Computed values

With TM, we obtain for Cu2NPZr6 (C2/m, No. 12) (remark: doubtful: it includes the strain energy of another functional's geometry) an enthalpy of mixing ΔH_mix from the Cmcm end members Zr3CuN and Zr3CuP of 12.82 meV per atom.